Simulation summary

Q: What does optPBE-vdW give for Ag1 Au2 Mg4 Rh1 (112̄0) [#166] (t_film = 6.8 Å) (remark: doubtful)?
A: The density of states within about 0.2 eV of the Fermi level is 0.396 states/eV per atom.

Q: What does r²SCAN+SOC give for the (100) surface of BaSrAu4 [Immm] (7.1 Å film)?
A: The density of states within about 0.2 eV of the Fermi level is 0.285 states/eV per atom.

Q: What does HISS give for Cu4 La1 Sc1 (101̄0) [#191] (t_film = 3.7 Å) (remark: doubtful)?
A: The density of states within about 0.2 eV of the Fermi level is 0.598 states/eV per atom.

Q: What does r²SCAN+D3(BJ) give for C1 N2 Zr8 (010) [#12] (t_film = 7.7 Å)?
A: The density of states within about 0.2 eV of the Fermi level is 0.784 states/eV per atom.

Task: estimate the MS-PBEl result for the (110) surface of LaYAgCu [F-43m] (12.7 Å film).
Answer: density of states within about 0.2 eV of the Fermi level 0.878 states/eV per atom

Q: What does hybrid DFT (HSE06) give for a (112̄0) slab of As1 Au1 Bi2 (roughly 10 angstroms thick, using the ordered phase's crystallographic axes, outermost gold atoms replaced by silver)?
A: The density of states within about 0.2 eV of the Fermi level is 0.331 states/eV per atom.

Task: estimate the optPBE-vdW result for the (100) surface of CaCo2As2 [P4/nmm] (6.1 Å film).
Answer: density of states within about 0.2 eV of the Fermi level 0.786 states/eV per atom and largest spin moment on one atom 0.000 μB

Q: What does r²SCAN+D3(BJ)-ATM give for the (110) surface of Pd4AuSn [C2/m] (14.2 Å film)?
A: The density of states within about 0.2 eV of the Fermi level is 0.417 states/eV per atom.

Task: estimate the HSEsol result for a freestanding sheet of Nb1 Ni1 Te5 [#63] (thickness of 2 layers) (remark: doubtful).
Answer: density of states within about 0.2 eV of the Fermi level 0.197 states/eV per atom

Q: What does DFT (r2SCAN) give for the (100) surface of CoAg3Cu2 [C2/m] (8.2 Å film)?
A: The density of states within about 0.2 eV of the Fermi level is 0.399 states/eV per atom, the spin polarisation near the Fermi level is -20.72 % and the largest spin moment on one atom is 1.868 μB.

Task: estimate the DFT (LDA) result for a freestanding sheet of S8 Sn3 Ta1 [#12] (thickness of 2 layers).
Answer: density of states within about 0.2 eV of the Fermi level 0.150 states/eV per atom

Task: estimate the r²SCAN+SOC result for the (11-20) surface of HfTa2Nb2 [R-3m] (11.7 Å film).
Answer: density of states within about 0.2 eV of the Fermi level 1.398 states/eV per atom

Task: estimate the hybrid DFT (HSE06) result for a (101̄0) slab of Au2 Ca1 Mg1 (roughly 9 angstroms thick, using the ordered phase's crystallographic axes).
Answer: density of states within about 0.2 eV of the Fermi level 0.348 states/eV per atom

Q: What does HSE03 give for C1 Mo2 Ta1 [#194]?
A: The density of states within about 0.2 eV of the Fermi level is 0.616 states/eV per atom.

Task: estimate the hybrid DFT (HSE06) result for Po1 Ti1 [#194].
Answer: density of states within about 0.2 eV of the Fermi level 0.497 states/eV per atom and mean Fermi velocity 2.389 10⁵ m/s

Task: estimate the DFT (r2SCAN) result for the (11-20) surface of YHfN2 [R-3m] (4.9 Å film).
Answer: density of states within about 0.2 eV of the Fermi level 0.518 states/eV per atom

Q: What does DFT (r2SCAN) give for Fe2 Mn1 (001) [#69] (t_film = 6.0 Å)?
A: The density of states within about 0.2 eV of the Fermi level is 1.019 states/eV per atom, the spin polarisation near the Fermi level is 10.08 % and the largest spin moment on one atom is 2.612 μB.

Q: What does DFT (PBEsol) give for a (112̄0) slab of Ca1 Ga2 La1 Pd4 (t ≈ 9 Å, outermost Ca atoms replaced with Sr)?
A: The density of states within about 0.2 eV of the Fermi level is 0.577 states/eV per atom.

Task: estimate the HISS result for C3 Ge1 Si3 Sn1 (010) [#38] (t_film = 13.8 Å) (remark: doubtful).
Answer: density of states within about 0.2 eV of the Fermi level 0.238 states/eV per atom

Task: estimate the r²SCAN+rVV10 result for Mo1 Nb2 W2 [#42].
Answer: density of states within about 0.2 eV of the Fermi level 0.521 states/eV per atom

Q: What does vdW-DF3-opt1 give for Co2 Cu1 Ti2 (100) [#127] (t_film = 13.3 Å)?
A: The density of states within about 0.2 eV of the Fermi level is 0.888 states/eV per atom.

Task: estimate the DFT (r2SCAN) result for Ir3 Ni7 (110) [#12] (t_film = 10.4 Å).
Answer: density of states within about 0.2 eV of the Fermi level 1.767 states/eV per atom

Task: estimate the WC result for Nb1 Ni1 Si2 (100) [#129] (t_film = 8.9 Å).
Answer: density of states within about 0.2 eV of the Fermi level 0.846 states/eV per atom and largest spin moment on one atom 0.000 μB

Q: What does DFT (PBEsol) give for Al1 Ga3 Zr3 (001) [#12] (t_film = 12.6 Å)?
A: The density of states within about 0.2 eV of the Fermi level is 0.570 states/eV per atom.